Au₄P₂S₆ (C2/m, #12)
functional: optB86b-vdW
crystal density: 5.85 g/cc
formation energy ΔEcp relative to the most competing phases: 31 meV atom⁻¹

AcSiI (P-3m1)
functional: optB86b-vdW
crystal density: 6.46 g/cc
D(EF): 0.385 per eV per atom

Rb2NiF4 (I4/mmm)
functional: r2SCAN+rVV10
maximum local moment m_max: 1.69 μB
saturation magnetic polarisation Js: 0.00 T
FM stabilisation energy against the most favourable competing order: -74 meV per magnetic atom

cesium tetrabromopalladate (I4/mmm, #139), no spin
functional: r2SCAN+rVV10
formation energy from the elements: -1.36 eV atom⁻¹